{"compound": "In3 La2 Mg1 Zn4", "space_group": "#21", "system": "Ge_In defect (4-fold site), on 1 of 9 sublattice sites", "method": "LDA", "remark": "doubtful: it includes the strain energy of another functional's geometry", "ΔE_sub [eV]": 0.02}
{"compound": "Be2Zn3SSe4", "space_group": "Cm", "system": "(010) surface, 3.8 Å film", "method": "HSE06", "γ_surf [J/m²]": 0.27}
{"compound": "N6 Nb1 Ta4 V1", "space_group": "#174", "system": "neutral vanadium-on-tantalum antisite (site 3 of 3), 36-site supercell, all Δμ = 0 relative to the elemental phases", "method": "SG4", "remark": "doubtful: it includes the strain energy of another functional's geometry", "defect formation enthalpy ΔHf [eV]": 0.88}
{"compound": "Ge1 Hf2 Ni4 Si3 Ti2", "space_group": "#8", "method": "HSE06", "mean atomic volume [Å³/atom]": 15.0}
{"compound": "Ca1 La2 Zn3", "space_group": "#123", "system": "neutral v_Zn defect (next to 8 La), 24-atom supercell", "method": "r2SCAN", "near-Fermi-level density of states (DOS, window half-width ≈ 0.4 eV) [states/eV per atom]": 0.835}
{"compound": "Hf2 Ir9 Zr1", "space_group": "#123", "method": "SCAN", "remark": "doubtful: it includes the strain energy of another functional's geometry", "ΔEf [eV atom⁻¹]": -0.89}
{"compound": "Ge4 Hf4 Mo1 Ta3", "space_group": "#6", "method": "r2SCAN", "crystal density [g cm⁻³]": 12.79, "⟨dNN⟩ [Å]": 2.662, "unit-cell edge length a [Å]": 6.995, "unit-cell edge length b [Å]": 3.597, "c [Å]": 8.478, "interaxial angle β in the conventional cell [°]": 90.04}
{"compound": "HfNbCoSi2", "space_group": "C2/m", "system": "Zn substituting for Si (next to 3 Co, 4 Hf, 1 Nb and 1 Si), 1 in 12", "method": "HSE06", "ΔE_sub [eV]": 2.18}
{"compound": "BaPt4Si4", "system": "(100) film, about 13 Å thick (on the ordered crystal's own axes), with Pd for the outermost Pt", "method": "HSE06", "calculated band gap [eV]": 0.00}
{"compound": "MgY2Ni", "space_group": "P4/mmm", "system": "Al substituting for Ni, 25% Al", "method": "PBEsol", "near-Fermi-level density of states (DOS, window half-width ≈ 0.4 eV) [states/eV per atom]": 0.829}
{"compound": "D022 VPd3", "space_group": "#139", "system": "In_Pd defect (site 2 of 2), on 1 of 24 sublattice sites", "method": "PBEsol", "near-Fermi-level density of states (DOS, window half-width ≈ 0.4 eV) [states/eV per atom]": 0.853, "spin polarization around the Fermi energy [%]": 30.36, "largest local spin magnetic moment μ_spin [μB]": 0.682}
{"compound": "Cl6 Mg2 Mn1", "space_group": "#12", "system": "2D sheet, 2L", "method": "HISS", "E_vac − E_VBM [eV]": 8.51}
{"compound": "C1 Se1 Y2", "space_group": "#194", "system": "Cl_Se defect, on 1 of 8 sublattice sites", "method": "PBEsol", "ΔE_sub [eV]": -0.53}
{"compound": "Co1 Ge2 Pd1 Si2", "space_group": "#160", "system": "Al_Si defect (4-fold site), on 1 of 8 sublattice sites", "method": "r2SCAN+SOC", "remark": "doubtful: it includes the strain energy of another functional's geometry", "ΔE_sub [eV]": -0.76}
{"compound": "Cu2Zn3", "space_group": "Fdd2", "system": "neutral C interstitial, 30-atom cell, Zn-rich", "method": "MACE-MPA-0 (machine-learned potential)", "defect formation enthalpy ΔHf [eV]": 2.85}
{"compound": "A15 Mo3Ir", "method": "PBEsol", "near-Fermi-level density of states (DOS, window half-width ≈ 0.4 eV) [states/eV per atom]": 1.071}